Task: estimate the r2SCAN+rVV10 result for zinc blende TcN.
Answer: magnetization M 0.00 μ_B/atom